Calculations on HgAlCl4 (mercury aluminum chloride) [P-1] with r²SCAN+rVV10 yield a theoretical least direct gap with spin-orbit coupling of 3.24 eV.

With r²SCAN+rVV10, we obtain for RbHg3Cl7 (rubidium mercury chloride) [C2/m] a theoretical least direct gap with spin-orbit coupling of 2.73 eV.

Calculations on PbGa2ZrCl8 (lead gallium zirconium chloride) [P2/m] with r²SCAN+rVV10 yield a theoretical least direct gap with spin-orbit coupling of 2.04 eV.

With r²SCAN+rVV10, we obtain for Re6Se7I4 [R3c] a theoretical least direct gap with spin-orbit coupling of 1.64 eV.

With r²SCAN+rVV10, we obtain for CaSb2F12 [C2] a theoretical least direct gap with spin-orbit coupling of 5.79 eV.

With r²SCAN+rVV10, we obtain for NbIrS4 (niobium iridium sulfide) [Pmn21] a theoretical least direct gap with spin-orbit coupling of 0.43 eV.

With DFT-r2SCAN, we obtain for lanthanum orthoantimonate [P21/c] a theoretical least direct gap with spin-orbit coupling of 3.88 eV.

With r²SCAN+rVV10, we obtain for silver tellurite [C2/m] a theoretical least direct gap with spin-orbit coupling of 2.14 eV.